Simulation summary

[r2SCAN+U+rVV10] C4H12Co2N2O8P2 in P-1, No. 2: energy above the convex hull = 81 meV per atom, D_calc = 2.51 g/cm3